Calculated properties

Within HSE06, nickel at an interstitial site in 4H-SiC (4H polytype, charge +1, spin 1/2, about Cs symmetry, nucleus: Ni with 4 C at 1.90 to 2.07 Å and 6 Si at 2.22 to 2.37 Å, part of the defect and with the most spin) (remark: transition-metal guests' couplings missed their lab check; much of the isotropic part may be the PAW potential's error; the orbital term is left out, and may be large) is found to have a principal component of A(⁶¹Ni) with the smallest absolute value of -15.2 MHz, a ⁶¹Ni A-tensor principal value (middle by magnitude) of -22.4 MHz, a principal component of A(⁶¹Ni) with the largest absolute value of 166 MHz and a core-polarization contribution to the ⁶¹Ni isotropic hyperfine coupling constant of 58.2 MHz.
Within HSE06, a nickel-for-indium substitution in bixbyite In2O3 (charge -1, spin 1, on the In site with 6 O at a mean 2.18 Å, about S6 symmetry, nucleus: Ni with 6 O at 2.15 Å, part of the defect and with the most spin) (remark: transition-metal guests' couplings missed their lab check; much of the isotropic part may be the PAW potential's error; the orbital term is left out, and may be large) is found to have a principal component of A(⁶¹Ni) with the smallest absolute value of 67.0 MHz, a ⁶¹Ni A-tensor principal value (middle by magnitude) of 67.0 MHz, a principal component of A(⁶¹Ni) with the largest absolute value of 87.5 MHz and a core-polarization contribution to the ⁶¹Ni isotropic hyperfine coupling constant of 88.7 MHz.